crystal	case	method	remark	base-10 logarithm of the forward reaction rate (s⁻¹ per vacant site) for the gaseous reactant at 1 Torr and 100 °C	base-10 logarithm of the forward reaction rate (s⁻¹ per vacant site) for the gaseous reactant at 1 Torr and 200 °C	base-10 logarithm of the forward reaction rate (s⁻¹ per vacant site) for the gaseous reactant at 1 Torr and 300 °C	base-10 logarithm of the forward reaction rate (s⁻¹ per vacant site) for the gaseous reactant at 1 Torr and 400 °C	base-10 logarithm of the forward reaction rate constant (s⁻¹) from the adsorbed complex at 100 °C	base-10 logarithm of the forward reaction rate constant (s⁻¹) from the adsorbed complex at 200 °C
α-cristobalite SiO2(101) slab with 4.9 single Si–OH groups per square nanometer of surface	reaction O-InMe(dmp)* + NH3 → O-In(NH2)(dmp)* + CH4 (co-reactant's ligand exchange; following O-H* + InMe2(dmp) → O-InMe(dmp)* + CH4; the grafted In is bonded to one O of the surface; dmp = 3-dimethylaminopropyl), A_cell = 1.63 nm²	transition-state theory on r²SCAN+rVV10	this method missed its lab check on barriers; a higher saddle may lie on the way	-5.1	-3.6	-2.6	-1.9	-3.6	-0.3